DFT-r2SCAN predicts that CaBiO₃ (R3) (calculated at 300 K) has a lattice thermal conductivity (a) of 4.1 W/(m K), a lattice thermal conductivity (b) of 4.1 W/(m K) and a lattice thermal conductivity (c) of 3.3 W/(m K).

DFT-r2SCAN predicts that Ti₄GeSi₃ (P2₁/m) (calculated at 600 K) (remark: metallic, and in good metals electrons carry most of the heat; by r2SCAN, their part is 29 W/(m K) at 300 K; the lattice part leaves out scattering by electrons, so may be too high) has a lattice thermal conductivity of 8.5 W/(m K), an isotopically pure lattice thermal conductivity of 8.8 W/(m K), a lattice thermal conductivity in 100 nm grains of 5.9 W/(m K), a lattice thermal diffusivity of 3.2 mm²/s, an isochoric heat capacity of 2.65 MJ/(m³ K) and a heat capacity weighted anharmonic linewidth percent of frequency of 1.0.